Calculated properties

crystal; space group; method; mean distance from S to its 7 nearest neighbours [Å]; mean distance from Se to its 7 nearest neighbours [Å]
monoclinic SrNa2SeS; C2/m, no. 12; DFT-PBEsol; 2.922; 2.965